Calculated properties

O vacancy with added H near the amorphous HfO2/amorphous Al2O3 interface, 5.0 Å from interface 1 on the amorphous Al2O3 side | HSE06 hybrid DFT (remark: one site in one model; a metastable level; this method missed its lab check) | transition level above valence band of amorphous HfO2 (0/-1): 4.46 eV
cubic zinc-blende ZnO with Si substituted on 2.08% of the cation sites and 2.08% of the cation sites left vacant for charge compensation, stress-free, Zn46SiO48 SQS supercell, one configuration | GGA-PBEsol (remark: not checked against measurements) | energy relative to the wurtzite phase: 15.7 meV per formula unit
OH-terminated Si(111) (one OH per top Si) with 2.6 OH per nm² replaced by F, 1.15 nm^2 surface supercell | r²SCAN+rVV10 (remark: this method missed its lab check on level shifts) | highest occupied level of the slab's upper half (relative to vacuum): -4.98 eV | lowest unoccupied level of the slab's upper half (relative to vacuum): -3.87 eV
ZrSiO4 in I41/amd, interstitial H next to interstitial H, charge +1, spin 1/2, about C1 symmetry | r²SCAN on HSE06 geometries (remark: this charge is never the stable one) | net spin on all the H atoms: 0.02 electrons | net spin on all the O atoms: 0.21 electrons | net spin on all the Si atoms: 0.02 electrons | net spin on all the Zr atoms: 0.75 electrons
monoclinic HfO2, complex formed by barium on the hafnium site and nitrogen on the oxygen site, most favourable atomic arrangement for each defect charge | DD-r²SCAN (remark: not checked against measurements) | lowest principal value of the elastic dipole (positive if it expands the crystal) (charge -1, Fermi level at the valence band top): 21.5 eV | middle principal value of the elastic dipole (positive if it expands the crystal) (charge -1, Fermi level at the valence band top): 24.4 eV | highest principal value of the elastic dipole (positive if it expands the crystal) (charge -1, Fermi level at the valence band top): 36.4 eV
the reaction H2* → 2 H* on Ir(111) precovered with 5.8 N per nm², 1.03 nm² cell | harmonic transition-state theory on rev-vdW-DF2 (remark: this method missed its lab check on clean surfaces' barriers; a stray imaginary mode, so a lower structure may lie near; the saddle is mainly another motion than the bond's breaking) | log10 of the forward rate constant in s⁻¹ (200 °C): 11.2 | log10 of the forward rate constant in s⁻¹ (300 °C): 11.3 | log10 of the forward rate constant in s⁻¹ (400 °C): 11.3
ScAl in #221, free-standing [110] NW (diameter 1.01 nm), 20 atoms/cell, cell formula Al10Sc10 | r2SCAN meta-GGA | share of the bulk's bonds lost in the ideal cut (bonds of up to 3.51 Å): 30 % | share of undercoordinated atoms in the ideal cut: 80 %
clean (10-10)-oriented AlN surface, surface N atom (bonded to 3 Al, and to Hf of the adsorbate; 0.1 Å above the adsorbate-free surface's top heavy atom) beside intact adsorbed Hf(NEtMe)4, adsorbed at an areal density of 0.59/nm² | r²SCAN ΔSCF on r²SCAN+rVV10 geometries (remark: its lab check passed, but had no case like this; partly dissociated, with a bond stretched by over 18%; at best metastable, as a reacted form is lower) | core-level N 1s binding energy (from the vacuum level of the adsorbate-free surface, calibrated to one measured line): 401.49 eV | core-level N 1s binding-energy shift (relative to the substrate's own line): 0.38 eV | initial-state part of the N 1s shift (relative to the substrate's own line): 0.64 eV | final-state (screening) part of the N 1s shift (relative to the substrate's own line): -0.26 eV
bare (0001) face of beta-Si3N4, C atom (in C2F3; bonded to 2 F and C, and to Si of the surface) of reacted hexafluorobutadiene (split into C2F3 (on N and Si), C2F2 (on N and Si) and F (on Si)), adsorbed at an areal density of 0.67/nm² | PBEsol ΔSCF on r²SCAN+rVV10 geometries (remark: not checked against measurements; the surface is metastable, as it has a lower form; other products may be lower; less sure, as electrons probably drifted into a level that the hole pulls down) | core-level C 1s binding-energy shift (relative to C bonded to 2 F and C in gaseous C4F6): -1.48 eV
quartz-type GeO2, nitrogen on the oxygen site, overall spin moment 1 μB when the defect charge is 0, 0 μB when it is -1 | HISS (remark: such values missed their lab check) | relaxation energy (charge 0, from the geometry of charge -1): 1.20 eV | Huang Rhys factor (charge 0, from the geometry of charge -1): 32 | effective phonon energy (charge 0, along the 0/-1 configuration coordinate): 32 meV | relaxation energy (charge -1, from the geometry of charge 0): 1.22 eV | Huang Rhys factor (charge -1, from the geometry of charge 0): 30 | effective phonon energy (charge -1, along the 0/-1 configuration coordinate): 35 meV
TS2 for aqueous cleavage of the Zr-O bond of Zr(OH)3-OZr(OH)3 (ZrO2 cluster model) by H2O2 with its O-O bond intact, 3 further explicit waters, etchant at 1 mol/L, a path on which the metal first binds the new group; at this point: H transfer | B3LYP-D4/C-PCM | Zr-O distance (bond to the leaving group): 2.148 Å | magnitude of the imaginary frequency: 283 cm-1
ZrN in #225, sulfur diffusing interstitially, resting configuration: S substitutes for N and expels it, in S2 gas at 1 bar, ideal dilute solution without compound formation | PBEsol + harmonic transition-state theory on rescaled r²SCAN geometries and vibrations (remark: not checked against measurements; the lowest interstitial has a host atom off its site, which may take a high barrier to reach; in the undisturbed crystal it would dissolve less, bind to vacancies much more strongly and perhaps move faster; the small cell strains the interstitial, raising its energy; the small cell strains the saddle, raising its energy; a lower path may have been missed) | log10 of the permeability in atoms/(m s) (100 °C): -90.0 | log10 of the permeability in atoms/(m s) (400 °C): -42.2 | log10 of the permeability in atoms/(m s) (800 °C): -20.0
monoclinic ZrO2 in #14, complex formed by germanium on the zirconium site and germanium on the zirconium site, charge -1, spin 1/2, about C1 symmetry, nucleus: O with 3 Zr at 2.13 to 2.24 Å and 1 Ge at 2.41 Å, 2.41 Å from the atom with the most spin | HSE06 hybrid DFT (remark: this charge is never the stable one) | principal ¹⁷O hyperfine value (smallest in size): -38.0 MHz | principal ¹⁷O hyperfine value (middle in size): -38.1 MHz | principal ¹⁷O hyperfine value (largest in size): -74.6 MHz | core-polarization part of the isotropic ¹⁷O hyperfine coupling: 9.63 MHz
amorphous multicomponent oxide with In, Ga and Zn cations in a mole ratio of 1:3:6, O atom (bonded to 1 Ga and 3 Zn at 1.89 to 2.46 Å), quenched, defect-free, sample ID 6 | r2SCAN meta-GGA (remark: such values missed their lab check; a learned potential made the glass) | quadrupole coupling C_Q of ¹⁷O: -4.34 MHz | field-gradient asymmetry η: 0.83
the aqueous cleavage of the Zr-N bond of Zr(OH)3-NHZr(OH)3 (a cluster model of the oxidised surface of a nitride of Zr) by OH⁻, 3 further explicit waters, etchant at 1 mol/L, hydrolysis | LC-ωPBE-D3(BJ)/SMD//B3LYP-D4 (remark: this method missed its lab check; the metal has fewer neighbors than in many solids, so may react far more easily than its film; the metal may hold too few waters; ωB97M-V's barriers on metals are below measured ones; forms with a further bridge, which can be much lower, were left out) | Gibbs energy barrier at 25 °C (largest rise from the reactants or any minimum reached first): 61.0 kJ/mol | log10 of the Eyring rate per bond in s⁻¹ (25 °C, 1 mol/L of etchant): 2.1
the aqueous half-reaction [CrF3(H2O)3] + e⁻ ⇌ [CrF3(H2O)2]⁻ + H2O | r²SCAN-D4/SMD//B3LYP-D4 with no outer waters and a literature proton hydration energy (remark: the same calculation in ωB97M-V/SMD missed its lab check; the method's mean absolute error on like measurements is 0.26 V; a structure keeps a stray imaginary mode) | standard reduction potential vs SHE: -1.29 V